DFT results

compound  case  functional  remark  result
dissociation of adsorbed CH3O into adsorbed HCHO and H on Mo/N-terminated β-Mo2N(001)  -  harmonic transition-state theory on optB88-vdW//rev-vdW-DF2  the same calculation in rev-vdW-DF2 missed its lab check on barriers  log10 of the forward rate constant in s⁻¹ at 200 °C 4.9; log10 of the forward rate constant in s⁻¹ at 300 °C 6.1; log10 of the forward rate constant in s⁻¹ at 400 °C 7.0; base-10 logarithm of the per-site reverse rate constant in s⁻¹ at 300 °C and unit coverages 3.2
model 2 of the polar SiO2/4H-SiC interfaces  C atom (bonded to 1 C at 1.69 Å and 3 Si at 1.90 to 1.91 Å; 0.0 Å from the defect's centre; at the interface at the Si face (0001) of 4H-SiC) at a C dangling bond (backed by three Si, a C adatom over a second-layer C) (charge +1; at the interface at the Si face (0001) of 4H-SiC) in a stack  hybrid DFT (HSE06)  one small model of the interface  net charge on C from ground-state IAO population analysis -0.63 e